r²SCAN+rVV10 predicts that one Xe atom in low-density amorphous SiO2 (transition state with closest guest–host pair Xe···O at 2.93 Å, in one cell's bottleneck, bounded by a ring of 10 Si plus 10 O and centred 2.04 Å from the nearest atom of the glass without the guest) (remark: the glass is a bond-switching model) has a harmonic vibrational frequency of the guest's highest mode with the glass atoms frozen of 130 1/cm and a 2nd highest harmonic eigenfrequency of the guest with the glass immobilised of 90 1/cm.